Ni (Fd-3m, no. 227), at 4.5 GPa
functional: MEAM (force field)
enthalpy referenced to the hcp (A3) phase: 395.8 meV/atom